Crystal & System & Method & Substitution energy [eV] \\
\hline
layered perovskite Sr2RuO4 & Sc_Sr, 1 in 10 & r2SCAN+rVV10 & -0.49 \\